Computed values

Compound  Space group  Case  Method  Remark  Result
monoclinic HfO2  P21/c  Rh on Hf's site, net spin 0 μB at charge -3 and 1 μB at charge -4, in a metastable form at charge -3  HISS  a lower electronic state was found; one charge is never the lowest (negative U); the host also self-traps holes; such values missed their lab check  spectral width of the emission at T = 0 K (h⁺ capture, initial q = -4) 0.51 eV
β-Si3N4  P63/m  interstitial Pt, net spin 0 μB at charge +2 and 1 μB at charge +1  DD-r2SCAN  the spin is unsure; a lower electronic state was found; such values missed their lab check  photoluminescence linewidth at 0 K for recombination of a conduction-band electron with the defect in charge state +2 0.66 eV
4H-carborundum  -  Ti_Si–V_C pair, C_h–Si_k site pair, total magnetization 0 μ_B (q = +2) and 1 μ_B (q = +1)  HSE06  such values missed their lab check  photoluminescence linewidth at 0 K for recombination of a conduction-band electron with the defect in charge state +2 0.36 eV